| formula | symmetry | case | functional | remark | result |
|---|---|---|---|---|---|
| aqueous cleavage of the Si-O bond of Si(C3H7)(OH)2-OSiH3 (a cluster model of a low-k film or a silane's monolayer) by acid hydrolysis with H3O⁺ | - | with 3 extra explicit water molecules and 1 M etchant, via an associative route | r2SCAN-D4/SMD//B3LYP-D4 | this method missed its lab check; probably too high, as the hydronium must stay beside the bond | ΔGRC relative to isolated reactants (T = 25 °C) 25.2 kJ mol⁻¹; ΔG(INT) vs. separated reactants (adduct, 25 °C) 88.9 kJ mol⁻¹; G_rel of transition state 2 (H transfer and Si–O bond rupture, 25 °C, zero at the isolated reactants) 85.4 kJ mol⁻¹; ΔG(separated reactants → product complex) at 25 °C 44.6 kJ mol⁻¹ |
| the reaction Ta((CH3)3CN)* → Ta* + (CH3)3CN* on Si-terminated TaSi2(10-12) | - | - | harmonic transition-state theory on RPBE//rev-vdW-DF2 | - | log10 of the forward rate constant in s⁻¹ at 200 °C 1.4; log10 of the forward rate constant in s⁻¹ at 300 °C 3.4; log10 of the forward rate constant in s⁻¹ at 400 °C 4.9; log10 of the site-normalized backward rate constant in s⁻¹ at unit coverages, 300 °C 10.7 |
| wurtzite GaN | P63mc | Rh on Ga's site, charge +2, no free-carrier scattering, 1e20 defects/cm³ | r2SCAN + T-matrix and Boltzmann transport | this method missed its lab check on dopants that give free carriers; the defect's scattering is probably a little low | avg. phonon-defect scattering rate (ΔIFC only, f = 1 THz) 0.021 ns⁻¹; avg. phonon-defect scattering rate (ΔIFC only, f = 1.5 THz) 0.12 ns⁻¹; avg. phonon-defect scattering rate (ΔIFC only, f = 2 THz) 0.45 ns⁻¹; avg. phonon-defect scattering rate (ΔIFC only, f = 3 THz) 4.2 ns⁻¹; avg. phonon-defect scattering rate (ΔIFC only, f = 4 THz) 58 ns⁻¹; avg. phonon-defect scattering rate (ΔIFC only, f = 6 THz) 46 ns⁻¹ |
| isolated neutral W–Re diatomic system | - | most stable electronic state found, E = 0 for the dissociated atoms | scalar-relativistic LDA | not checked against measurements | interaction energy ΔE_int at 0.45 Å 7311.9 eV; interaction energy ΔE_int at 0.5 Å 5136.3 eV; interaction energy ΔE_int at 0.6 Å 2589.4 eV; interaction energy ΔE_int at 0.7 Å 1394.8 eV; interaction energy ΔE_int at 0.8 Å 785.2 eV; interaction energy ΔE_int at 0.9 Å 452.5 eV |
| low-density a-InGaZnO4 (ρ = 4.75 g/cm³) | - | In atom (neighbours O at 2.04, 2.08, 2.19 and 2.28 Å; nearest metal Ga at 2.83 Å; 1.82 Å from the defect) with the most spin in its sphere at an O vacancy (charge +1; the missing O was bonded to 2 In and 1 Ga; nearest metals In at 1.8 Å, Ga at 2.0 Å, Zn at 3.0 Å, In at 3.1 Å and Ga at 3.4 Å) | HSE06 on r2SCAN geometries | not checked against measurements; a learned potential made the glass; this method's Ga and In couplings were 30 to 70% too small in two measured radicals; the isotropic part lacks core polarization; this form is never the stable one in HSE06 | a_iso(¹¹⁵In) 1958 MHz; ¹¹⁵In hyperfine interaction along the principal axis of weakest coupling 1866 MHz; principal value of A(¹¹⁵In) with the second-largest magnitude 1870 MHz; strongest principal hyperfine coupling to the indium-115 nucleus 2138 MHz |
| the reaction cyclo[C(CCH)CCHCHCH]* → cyclo[C(CC)CCHCHCH]* + H* on Al/Ni-terminated NiAl(110) | - | - | rev-vdW-DF2 | this method missed its lab check | ETS − EIS, with the adsorbed reactant as initial state 1.02 eV |
| one W adatom on the Cu(100) surface biaxially compressed by 1.5% | - | - | RPBE | the same calculation in r2SCAN+rVV10 missed its lab check on metal adatoms; functionals disagree on its spin | atomic adsorption energy with respect to the isolated atom (negative means binding) -2.969 eV |
| pseudomorphic Ta/WC(0001) with a clean, W-terminated substrate | - | - | r2SCAN+rVV10 | - | lower in-plane principal strain of the pseudomorphic layer, reference its own bcc (110) (tensile +) -11.8 %; larger principal misfit strain relative to its own bcc (110) (tensile positive) 8.1 %; epitaxial strain relative to fcc (111) at the same volume per atom (positive = tensile) -0.9 % |
| gas-phase reaction SiH3(vinyl) → SiH4 + C2H2 | - | - | PBE0-D3(BJ) | not checked against measurements | single-step enthalpy barrier at 298 K 383.8 kJ mol⁻¹; entropy change from reactants to transition state at 298 K and 1 bar, one step 10 J/(mol K) |
| C-doped W(100) (one substitutional dopant, site 3.1 Å below the surface) | - | structural relaxation displaces carbon from the site | BEEF-vdW on rescaled rev-vdW-DF2 geometries | the same calculation in rev-vdW-DF2 missed its lab check on pure metals | substitutional incorporation energy (C supplied by gaseous CH4 minus 2 H2, displaced W going to crystalline W) 4.30 eV; segregation energy relative to the equivalent site 4.6 Å below the surface (negative if this site is favored) -0.03 eV |
| Al-doped wurtzite ZnO with Al on 12.5% of cation sites and charge-compensating vacancies on 6.25% of cation sites | - | cell and ions relaxed to zero stress, single Zn39Al6O48 SQS cell | LDA | the same calculation in HSE06 missed its lab check | computed VBM–CBM gap (counting any defect levels) 0.96 eV |
| CH3CH2NHCH3(a) → CH3CHNHCH3(a) + H(a) on the Rh(111) facet | - | - | r2SCAN+rVV10//rev-vdW-DF2 | not checked against measurements; the slab's lower magnetic state isn't used | energy of reaction with all species adsorbed separately -0.29 eV |
| monoclinic HfO2 | P21/c | interstitial H next to interstitial O, in its lowest form at each charge | r2SCAN | not checked against measurements | V_rel (q = +1, EF = VBM) 2.9 Å³; relaxation volume in charge state +1 with the Fermi level at the conduction band minimum 3.8 Å³; change in formation energy per unit tensile biaxial strain in the (001) plane for charge state +1 with the Fermi level at the valence band maximum -52 meV/%; strain derivative of the defect formation energy under uniaxial tension along [100], charge state +1, Fermi level at the VBM 26 meV/% |
| amorphous Si3N4, surface groups: 4.3 NH2/nm² + 4.3 NH/nm² | - | reaction BuCCH → C6H9* + H* (by C-H scission, opening one of the surface's Si-N bonds; BuCCH = 1-hexyne), 1.16 nm² supercell, gas pressure 10 Pa | transition-state theory on optB88-vdW//r2SCAN+rVV10 | r2SCAN+rVV10 missed its lab check on sticking probabilities; its edge-sharing tetrahedra may be unusually reactive; one patch of a glass that a learned potential made; the slab has a lower form | Arrhenius activation energy at 250 °C, relative to the adsorbed state 1.63 eV; log10 of the forward rate constant from the adsorbed state (s⁻¹) at 250 °C -3.6; decadic logarithm of the reverse reaction rate constant, k in s⁻¹, at 250 °C -0.4; log10 of forward reaction events per site per second at 250 °C, disregarding the reverse reaction -9.0 |
| CoSi2(111) without adsorbates, its outer trilayer consisting of one Co plane between two Si planes | - | C atom (bonded to H, N and C, and to Si of the surface) of intact adsorbed pyrrole, 0.91 nm⁻² coverage | RPBE ΔSCF on r2SCAN+rVV10 geometries | not checked against measurements | core-level C 1s binding-energy shift (relative to C bonded to H, N and C in gaseous pyrrole, after adding the adsorbate-free surface's work function) -0.22 eV |
| gaseous ZrI⁻ | - | triplet, anion of: zirconium monoiodide | ωB97M-V//ωB97X-D3(BJ) | the singlet is spin-contaminated, so the true gap is probably about twice this | singlet–triplet splitting ΔEST (singlet minus triplet, no ZPE) 0.29 eV |